{"compound": "cubic Mn2Ta4N", "space_group": "Fd-3m", "method": "r²SCAN", "states at Fermi level with spin-orbit coupling [per eV per atom]": 0.58, "cohesive energy with spin-orbit coupling [eV/atom]": 6.41}
{"compound": "tetragonal Ti2Sb", "space_group": "I4/mmm", "method": "r²SCAN", "states at Fermi level with spin-orbit coupling [per eV per atom]": 0.74}
{"compound": "NaSr2OsO6", "space_group": "P-1", "method": "r²SCAN", "states at Fermi level with spin-orbit coupling [per eV per atom]": 0.35}
{"compound": "orthorhombic SnHf2", "space_group": "Pnma", "method": "r²SCAN", "states at Fermi level with spin-orbit coupling [per eV per atom]": 0.65}
{"compound": "orthorhombic Ag2CaTeS4", "space_group": "Imma", "method": "r²SCAN", "states at Fermi level with spin-orbit coupling [per eV per atom]": 0.06}
{"compound": "tetragonal ordered Hf1.5Zr0.5Ag", "space_group": "P4mm", "method": "r²SCAN", "states at Fermi level with spin-orbit coupling [per eV per atom]": 0.39}
{"compound": "orthorhombic Bi2CoLa5", "space_group": "Pbam", "method": "r2SCAN+rVV10", "states at Fermi level with spin-orbit coupling [per eV per atom]": 0.68}
{"compound": "Ca3Au8Al3", "space_group": "C2/m", "method": "r²SCAN", "states at Fermi level with spin-orbit coupling [per eV per atom]": 0.35}
{"compound": "Sc4Rh2Pt3", "space_group": "C2/m", "method": "r²SCAN", "states at Fermi level with spin-orbit coupling [per eV per atom]": 0.41, "cohesive energy with spin-orbit coupling [eV/atom]": 5.74}
{"compound": "Y3AuTe2", "space_group": "Fddd", "method": "r2SCAN+rVV10", "states at Fermi level with spin-orbit coupling [per eV per atom]": 0.67}
{"compound": "TiNb4Te8", "space_group": "P63/mmc", "method": "r2SCAN+rVV10", "states at Fermi level with spin-orbit coupling [per eV per atom]": 0.36}
{"compound": "tetragonal Al2Pt2Ca", "space_group": "P4/nmm", "method": "r²SCAN", "states at Fermi level with spin-orbit coupling [per eV per atom]": 0.45, "cohesive energy with spin-orbit coupling [eV/atom]": 5.00}
{"compound": "Sc2ReSi2", "space_group": "P4/mbm", "method": "r²SCAN", "states at Fermi level with spin-orbit coupling [per eV per atom]": 0.41}
{"compound": "rhombohedral Ir3Hf2Si", "space_group": "R-3m", "method": "r²SCAN", "states at Fermi level with spin-orbit coupling [per eV per atom]": 0.47, "cohesive energy with spin-orbit coupling [eV/atom]": 6.96}
{"compound": "Ti3Mo2Pt", "space_group": "Cmmm", "method": "r²SCAN", "states at Fermi level with spin-orbit coupling [per eV per atom]": 0.73}
{"compound": "tetragonal SnAu2Sb", "space_group": "P4/mmm", "method": "r²SCAN", "states at Fermi level with spin-orbit coupling [per eV per atom]": 0.45}
{"compound": "cubic Ta4CN3", "space_group": "Pm-3m", "method": "r²SCAN", "states at Fermi level with spin-orbit coupling [per eV per atom]": 0.39, "cohesive energy with spin-orbit coupling [eV/atom]": 7.40}
{"compound": "Th2OsBr2", "space_group": "R-3m", "method": "r2SCAN+rVV10", "states at Fermi level with spin-orbit coupling [per eV per atom]": 0.24}
{"compound": "hexagonal RhY6Te2", "space_group": "P-62m", "method": "r2SCAN+rVV10", "states at Fermi level with spin-orbit coupling [per eV per atom]": 0.77}
{"compound": "monoclinic AuLa2Si", "space_group": "P2_1/m", "method": "r²SCAN", "states at Fermi level with spin-orbit coupling [per eV per atom]": 1.07}
{"compound": "tetragonal AuIr3La2Si4", "space_group": "P-4m2", "method": "r²SCAN", "states at Fermi level with spin-orbit coupling [per eV per atom]": 0.51}
{"compound": "Pt3Sb2", "space_group": "P-3m1", "method": "r²SCAN", "states at Fermi level with spin-orbit coupling [per eV per atom]": 0.39}
{"compound": "tetragonal IrRuLa2P2O2", "space_group": "P-4m2", "method": "r²SCAN", "states at Fermi level with spin-orbit coupling [per eV per atom]": 0.15, "cohesive energy with spin-orbit coupling [eV/atom]": 6.33}
{"compound": "orthorhombic IrRh2V", "space_group": "Cmcm", "method": "r²SCAN", "states at Fermi level with spin-orbit coupling [per eV per atom]": 0.49, "cohesive energy with spin-orbit coupling [eV/atom]": 5.86}